Simulation summary

With r²SCAN, we obtain for Eu3BeO5 in Pnma a resistivity–mean free path product along the worst axis of 186 ×10⁻¹⁶ Ω m² and a degree of spin polarization of the current of 100 %.